Computed values

Crystal; Symmetry; Case; Theory; Result
PbSb2Te4; I-4m2; -; revTPSS; calculated electronic band gap 0.0 eV
TlGaSeTe; Fmmm; -1.6% uniaxial strain along [100]; DFT-PBEsol; "strain energy per atom 1.636 meV atom⁻¹; axial stress under uniaxial loading (tensile positive) -1.149 GPa"
VP2; P6/mmm; -; DFT-PBE; mean atomic volume 13 Å³ per atom
Pb3Sn2O7; Cmcm; -; DFT-r2SCAN; "ρ_calc 9.205 g/cm^3; avg. NN distance rNN 2.169 Å; lattice parameter a 20.91 Å; b-axis length 5.817 Å; cell length c 5.759 Å; average Pb-site bond length (first coordination sphere) 2.726 Å"